Calculated properties

Task: estimate the r2SCAN+rVV10 result for the reaction B-N + CH3OH → B-OCH3 + H-N of one molecule with one B-N bond in amorphous Si28B24N54C8H10 cell representing SiBCN with 8 at.% H (one site picked for a low TS, d(B–N) = 1.45 Å, CN(attacked B) = 3 N, CN(leaving N) = 1 H + 2 B, angles to the bond at N = 104°, 118°) (remark: the glass is a bond-switching model; this glass's gap and easiest reactions may be those of defects).
Answer: zero-point energy correction to the pre-reaction complex energy (relative to the free gas and the empty glass) 0.09 eV

Task: estimate the r2SCAN+rVV10 result for the reaction B-N + HBr → B-Br + H-N of one molecule with one B-N bond in sp²-bonded amorphous BN (scission of a representative 1.48 Å bond, with 3 N around the attacked boron and 3 B around the leaving nitrogen, whose other bonds lie 105° and 108° from it) (remark: the glass is a bond-switching model).
Answer: zero-point energy correction to the pre-reaction complex energy (relative to the free gas and the empty glass) 0.06 eV and zero-point energy correction to the reaction energy (relative to the free gas and the empty glass) 0.15 eV